Simulation summary

According to r2SCAN, ordered MgP0.5Sb1.5 in Cmc21, orthorhombic has a conduction-band effective mass of 0.43 m0.